DFT results

| Crystal | System | Method | Remark | Hf 4f7/2 relative binding energy (substrate line set to zero) [eV] |
|---|---|---|---|---|
| monoclinic HfO2(-111) fluorinated to 18.3 F atoms/nm² | surface Hf atom (bonded to 3 O and 4 F, and to N of the adsorbate; 2.1 Å below the adsorbate-free surface's top heavy atom) beside intact adsorbed pyridine, at a coverage of 0.76/nm² | PBEsol ΔSCF on r2SCAN+rVV10 geometries | its lab check passed, but had no case like this; the surface is metastable, as it has a lower form; a bond of the surface opens; less sure for a transition metal in a compound | 0.84 |